Simulation summary

Y$_4$ClF$_3$, two-dimensional crystal by PBEsol (remark: doubtful: it includes the strain energy of another functional's geometry) => energy of mixing from YCl and YF as such sheets -30.60 meV/atom